Computed values

When Ca3TeO4Br2 [Amm2] is calculated with r²SCAN, the distance to the next valence band is 0.31 eV.

We ran r²SCAN on Ag2Ga2GeO6 [#12] and found that its distance to the next valence band is 1.15 eV.

We ran r²SCAN on Mg2SiO4 [Fd-3m] and found that its distance to the next valence band is 0.00 eV.

When Ac2Te2S [#36] is calculated with r2SCAN+rVV10, the distance to the next valence band is 0.07 eV.

We ran r2SCAN+rVV10 on C8H8N2S [#2] and found that its distance to the next valence band is 0.01 eV.

When ordered Mg0.5Zn0.5Te0.5Se0.5 [#160] is calculated with r2SCAN+rVV10, the distance to the next valence band is 0.00 eV.

When Ca2SnBr6 [#162] is calculated with r2SCAN+rVV10, the distance to the next valence band is 1.47 eV.

We ran r2SCAN+rVV10 on Rb2NdSmS4 [P2/m] and found that its distance to the next valence band is 0.00 eV.

We ran r2SCAN+rVV10 on LiSnSbCl6 [#149] and found that its distance to the next valence band is 1.70 eV.

When BaPbGa4O8 [#44] is calculated with r²SCAN, the distance to the next valence band is 0.81 eV.

We ran r2SCAN+rVV10 on TbMgInCl6 [P-31c] and found that its distance to the next valence band is 0.46 eV.

When ZnAuO2 [#2] is calculated with r²SCAN, the distance to the next valence band is 0.67 eV.

When ZnAl2(SeO3)4 [Pc] is calculated with r²SCAN, the distance to the next valence band is 0.00 eV.

We ran r²SCAN on KMg(NH)(NH2) [#62] and found that its distance to the next valence band is 0.00 eV.

When K3Er2YSe6 [C2/m] is calculated with r2SCAN+rVV10, the distance to the next valence band is 0.00 eV.

When C15H11Br2N3Zn [#15] is calculated with r2SCAN+rVV10, the distance to the next valence band is 0.00 eV.